DFT results

PBE gives orthorhombic PbSnSSe (Pmm2) (applied [100]–[010] shear of +3.6%) an average nearest-neighbour interatomic distance of 2.901 angstrom, a shortest bond length from Sn to its first coordination sphere of 2.894 angstrom and a largest Sn–ligand distance in the first coordination shell of 3.162 angstrom. PBE predicts that rhombohedral MnFe2Si (R-3m) (-3% biaxial (11-20) strain at constant perpendicular cell length) (remark: doubtful) has an average nearest-neighbour interatomic distance of 2.334 angstrom, a shortest bond length from Fe to its first coordination sphere of 2.334 angstrom and a largest Fe–ligand distance in the first coordination shell of 2.778 angstrom. PBEsol predicts that tetragonal InNaO (P4/mmm) (+1% biaxial (001) strain at constant perpendicular cell length) has an average nearest-neighbour interatomic distance of 2.279 angstrom, a shortest bond length from In to its first coordination sphere of 2.223 angstrom and a largest In–ligand distance in the first coordination shell of 2.223 angstrom. PBEsol predicts that SnSi3 (Cm) (on the lattice of GeSi3) has an average nearest-neighbour interatomic distance of 2.330 angstrom and a mean distance d_avg of the 4 nearest atoms from the Sn site of 2.508 angstrom. PBEsol predicts that an atomically thin sheet of Sc2PCl2I (+1.5% in-plane biaxial strain) has an average nearest-neighbour interatomic distance of 2.579 angstrom, a vertical distance between the top and bottom atoms of 8.546 angstrom, a shortest bond length from Cl to its first coordination sphere of 2.522 angstrom and a largest Cl–ligand distance in the first coordination shell of 2.531 angstrom. PBEsol predicts that orthorhombic Sr3NAs (Pnma) (fixed Ca3NAs cell) has an average nearest-neighbour interatomic distance of 2.511 angstrom and a mean distance d_avg of the 2 nearest atoms from the Sr site of 2.403 angstrom. PBE+D3(BJ) gives monoclinic ZrCl4 (P2/c) (+2.4% biaxial (010) strain at constant perpendicular cell length) an average nearest-neighbour interatomic distance of 2.401 angstrom, a shortest bond length from Zr to its first coordination sphere of 2.328 angstrom and a largest Zr–ligand distance in the first coordination shell of 2.678 angstrom. PBEsol predicts that CdZnCl4 (I-4) (-1.5% biaxial strain in the (100) plane, other dimensions held) has an average nearest-neighbour interatomic distance of 2.296 angstrom, a shortest bond length from Zn to its first coordination sphere of 2.261 angstrom and a largest Zn–ligand distance in the first coordination shell of 2.262 angstrom. PBEsol gives HfTi7N8 (P2/m) (-1.5% biaxial strain in the (100) plane, other dimensions held) an average nearest-neighbour interatomic distance of 2.083 angstrom, a shortest bond length from Ti to its first coordination sphere of 2.070 angstrom and a largest Ti–ligand distance in the first coordination shell of 2.159 angstrom. PBEsol gives tetragonal CoRuCuAl (I-4m2) (fixed CoNiCuAl cell) an average nearest-neighbour interatomic distance of 2.496 angstrom and a mean distance d_avg of the 12 nearest atoms from the Ru site of 2.513 angstrom. PBEsol predicts that Li2Pt (P6/mmm) (on the lattice of Li2Zn) has an average nearest-neighbour interatomic distance of 2.553 angstrom and a mean distance d_avg of the 14 nearest atoms from the Pt site of 2.833 angstrom. rev-vdW-DF2 predicts that Cr4OSe3Cl4 (Pmm2) (on the lattice of Cr4OS3Cl4) has an average nearest-neighbour interatomic distance of 2.299 angstrom and a mean distance d_avg of the 4 nearest atoms from the Se site of 2.434 angstrom. PBEsol predicts that rhombohedral GaAlO3 (R3m) (+1.6% biaxial (11-20) strain at constant perpendicular cell length) has an average nearest-neighbour interatomic distance of 1.909 angstrom, a shortest bond length from O to its first coordination sphere of 1.789 angstrom and a largest O–ligand distance in the first coordination shell of 2.078 angstrom. PBE predicts that In8TeSeS6 (Cm) (-1.5% biaxial strain in the (010) plane, other dimensions held) has an average nearest-neighbour interatomic distance of 2.567 angstrom, a shortest bond length from Se to its first coordination sphere of 2.653 angstrom and a largest Se–ligand distance in the first coordination shell of 2.687 angstrom. PBEsol gives tetragonal Ce2MnN2Cl2 (I4/mmm) (+3% uniaxial deformation along [001], cell otherwise fixed) an average nearest-neighbour interatomic distance of 2.375 angstrom, a shortest bond length from N to its first coordination sphere of 1.866 angstrom and a largest N–ligand distance in the first coordination shell of 1.866 angstrom. PBE gives orthorhombic Ti2N2O (Cmc21) (fixed Ge2N2O cell) (remark: doubtful) an average nearest-neighbour interatomic distance of 1.841 angstrom. PBEsol predicts that rhombohedral MgZnO2 (R-3m) (+1% uniaxial deformation along [11-20], cell otherwise fixed) has an average nearest-neighbour interatomic distance of 2.114 angstrom, a shortest bond length from Zn to its first coordination sphere of 2.133 angstrom and a largest Zn–ligand distance in the first coordination shell of 2.151 angstrom. PBEsol predicts that Hg-1223 (HgBa2Ca2Cu3O8) (+2.4% uniaxial deformation along [100], cell otherwise fixed) has an average nearest-neighbour interatomic distance of 2.106 angstrom, a shortest bond length from Ca to its first coordination sphere of 2.462 angstrom and a largest Ca–ligand distance in the first coordination shell of 2.520 angstrom. PBE gives trigonal TaRu3N4 (P-3m1) (fixed TaMo3N4 cell) an average nearest-neighbour interatomic distance of 2.091 angstrom and a mean distance d_avg of the 6 nearest atoms from the Ru site of 2.243 angstrom. PBE gives monoclinic TaNbAsP (Pc) (+1.6% biaxial (010) strain at constant perpendicular cell length) an average nearest-neighbour interatomic distance of 2.585 angstrom, a shortest bond length from Ta to its first coordination sphere of 2.594 angstrom and a largest Ta–ligand distance in the first coordination shell of 2.654 angstrom. PBE predicts that tetragonal Rb3TiF7 (P4/mbm) (+1% biaxial (001) strain at constant perpendicular cell length) has an average nearest-neighbour interatomic distance of 2.271 angstrom, a shortest bond length from Rb to its first coordination sphere of 2.844 angstrom and a largest Rb–ligand distance in the first coordination shell of 3.150 angstrom. PBE gives a sheet of HfNbS4 (+1% biaxial strain in its plane) an average nearest-neighbour interatomic distance of 2.510 angstrom, a vertical distance between the top and bottom atoms of 2.987 angstrom, a shortest bond length from Nb to its first coordination sphere of 2.498 angstrom and a largest Nb–ligand distance in the first coordination shell of 2.508 angstrom. PBEsol gives Sc2O3 (R-3c) (on the lattice of Y2O3) an average nearest-neighbour interatomic distance of 2.238 angstrom and a mean distance d_avg of the 6 nearest atoms from the Sc site of 2.261 angstrom. PBE predicts that orthorhombic TiNbO4 (Cmmm) (applied [010]–[001] shear of +3.38%) has an average nearest-neighbour interatomic distance of 2.006 angstrom, a shortest bond length from O to its first coordination sphere of 1.990 angstrom and a largest O–ligand distance in the first coordination shell of 2.052 angstrom.